DFT results

platinum digermanide (PtGe2) (space group #225) by DFT (r2SCAN) -> E_f -0.29 eV atom⁻¹
Th2CuAgP2O2 (space group #115) by DFT (r2SCAN) -> volume 16.6 Å3/atom